First-principles data

[transition-state theory on optB88-vdW//r²SCAN+rVV10 (no better than guessing on published processes)] bare ruthenium(0001) versus amorphous SiO₂, OH coverage 4.1 nm⁻², initial uptake of (1,3-cyclohexadiene)(p-cymene)ruthenium after the inhibitor bis(dimethylamino)dimethylsilane (100 Pa; a full layer wherever it stays), 10 Pa precursor partial pressure (remark: r2SCAN+rVV10 missed its lab check on sticking probabilities; first steps on ideal surfaces, not a film's selectivity; one patch of a glass that a learned potential made; the limits are for a further step that takes 1 s or no time; the slab has a lower form; this approach missed its lab check on selectivity; uptake on Ru(0001) may be too high; uptake on SiO2 is rough): lower limit of log10 of the uptake rate on Ru(0001) over that on SiO2 (150 °C) = -4.6, lower limit of log10 of the uptake rate on Ru(0001) over that on SiO2 (250 °C) = -3.6, lower limit of log10 of the uptake rate on Ru(0001) over that on SiO2 (350 °C) = -3.0, upper limit of log10 of the uptake rate on Ru(0001) over that on SiO2 (150 °C) = 6.1, upper limit of log10 of the uptake rate on Ru(0001) over that on SiO2 (250 °C) = 7.5, upper limit of log10 of the uptake rate on Ru(0001) over that on SiO2 (350 °C) = 7.5